First-principles data

* Ge5Sb3 (Pm-3m): LDA (VWN) (remark: doubtful: it includes the strain energy of another functional's geometry) mixing energy relative to Sb and Ge in the R-3m structure 24.74 meV per atom